First-principles data

At the RPBE level, a thin (001)-oriented layer of GaAu (about 13 Å thick) shows a DOS within ~0.2 eV of EF of 0.343 states/eV per atom.
At the PBEsol+D3(BJ) level, face-centered cubic Au (110) (4.3 Å film) shows a DOS within ~0.2 eV of EF of 0.330 states/eV per atom.
According to r²SCAN, Cu2Pt (001) (space group No. 71) (11.9 Å film) has a DOS within ~0.2 eV of EF of 0.454 states/eV per atom.
At the LDA level, a freestanding sheet of GeSe2 (space group No. 164) (2 layers) shows a DOS within ~0.2 eV of EF of 0.295 states/eV per atom.
According to optB88-vdW, a freestanding sheet of VPBr (space group No. 156) (2 layers) has a DOS within ~0.2 eV of EF of 0.808 states/eV per atom, a degree of spin polarisation around EF of 99.73 % and a maximum spin magnetic moment on a single atom of 1.000 μB.
At the PBE level, delta-HfN (001) (13.6 Å film) shows a DOS within ~0.2 eV of EF of 0.278 states/eV per atom.
According to PBEsol, D019 Mg0.75Cd0.25 has a DOS within ~0.2 eV of EF of 0.334 states/eV per atom.
At the PBEsol level, the (001) surface of RuO2 (space group P42/mnm) (6.2 Å film) shows a DOS within ~0.2 eV of EF of 0.606 states/eV per atom.